Simulation summary

Within transition-state theory on rev-vdW-DF2//r2SCAN+rVV10, (cyclopentadienyl)tris(dimethylamido)hafnium adsorbed on a full inhibitor layer of butanoic acid (bound by nPrCOOH + OH* → C4H7O2* + H2O; 3.4 per nm²) on amorphous SiO2 with 4.1 OH per nm² (1.45 nm² cell, gas at 10 Pa) (remark: not checked against measurements; one patch of a glass that a learned potential made; the slab has a lower form; with estimated vibrations) is found to have a log10(equilibrium coverage) of the molecularly adsorbed species at 250 °C, as a fraction of sites and with reactions neglected of -8.6.